First-principles data

According to LDA, In substituting for Pd in PdNi in R-3m (6.25% In) (remark: doubtful) has a net spin magnetic moment per cell of 13.89 Bohr magnetons.

At the GGA-PBEsol level, the neutral V<sub>In</sub> defect in ordered YSc<sub>0.5</sub>In<sub>0.5</sub>N<sub>2</sub> in C2/m, monoclinic (cell size N<sub>atoms</sub> = 32) (remark: doubtful: the moment doesn't fit the electron count, so bands are partly filled on this k-mesh) shows a net spin magnetic moment per cell of 1.784 Bohr magnetons and a highest spin moment of any atom of 0.208 Bohr magnetons.

According to vdW-DF-cx, the neutral V<sub>Ca</sub> defect in CaO<sub>4</sub>S in Pmn2<sub>1</sub>, orthorhombic (cell size N<sub>atoms</sub> = 24) has a net spin magnetic moment per cell of 2 Bohr magnetons and a highest spin moment of any atom of 0.327 Bohr magnetons.

According to GGA-PBEsol, Bi substituting for W in a sheet of WSeTe (1 in 12) has a net spin magnetic moment per cell of 1 Bohr magnetons and a highest spin moment of any atom of 0.160 Bohr magnetons.

According to r²SCAN, the Ge<sub>P</sub> defect in AlPS<sub>4</sub> in I-4, tetragonal (20% Ge substitution) has a net spin magnetic moment per cell of 0.999 Bohr magnetons and a highest spin moment of any atom of 0.094 Bohr magnetons.

At the GGA-PBEsol level, the neutral V<sub>C</sub> defect in CSi in I-4m2, tetragonal (32-atom simulation cell, +1% equibiaxial strain parallel to (001)) (remark: doubtful: the moment doesn't fit the electron count, so bands are partly filled on this k-mesh) shows a net spin magnetic moment per cell of 1.864 Bohr magnetons and a highest spin moment of any atom of 0.115 Bohr magnetons.

According to GGA-PBEsol, a neutral As vacancy (site 6 of 6) in GaAl5As6 in P3m1 (36-atom cell) (remark: doubtful) has a net spin magnetic moment per cell of 0.250 Bohr magnetons and a highest spin moment of any atom of 0.016 Bohr magnetons.

At the PBE+D3(BJ) level, Cl substituting for S (next to 3 Mo) in WMoS2Te2 in P3m1 (1 in 8) (remark: doubtful) shows a net spin magnetic moment per cell of 0.250 Bohr magnetons and a highest spin moment of any atom of 0.073 Bohr magnetons.

According to GGA-PBE, the neutral N<sub>i</sub> defect in ordered Sc<sub>0.5</sub>Al<sub>0.5</sub>N in P4/mmm, tetragonal (cell size N<sub>atoms</sub> = 32) has a net spin magnetic moment per cell of 0.921 Bohr magnetons and a highest spin moment of any atom of 0.179 Bohr magnetons.

According to GGA-PBEsol, the neutral V<sub>Si</sub> defect in ordered Ge<sub>1.5</sub>Si<sub>1.5</sub>N<sub>4</sub> in P-6, hexagonal (cell size N<sub>atoms</sub> = 28) (remark: doubtful: the moment doesn't fit the electron count, so bands are partly filled on this k-mesh) has a net spin magnetic moment per cell of 2.889 Bohr magnetons and a highest spin moment of any atom of 0.640 Bohr magnetons.

According to GGA-PBE, a neutral Li vacancy (next to 5 Li and 4 N) in Li16Nb2N8O in R-3 (27-atom cell) has a net spin magnetic moment per cell of 1 Bohr magnetons and a highest spin moment of any atom of 0.200 Bohr magnetons.

At the GGA-PBEsol level, a neutral Mg vacancy (site 1 of 2) in Mg2GeSiO6 in R3 (40-atom cell) shows a net spin magnetic moment per cell of 2 Bohr magnetons and a highest spin moment of any atom of 0.175 Bohr magnetons.